DFT results

crystal  space group  case  functional  theoretical electronic band gap [eV]
tetragonal ZnBa3P2Se  P4/mmm, #123  constrained to the Ba3ZnP2S lattice  HSE06@PBE  0.88
Sc4InN5  I4/m  +1% biaxial strain in the (001) plane  HSE06 hybrid DFT  2.00